Computed values

We ran MGGAC on GeS2O8 [#12] and found that its m_e* is 0.85 m₀.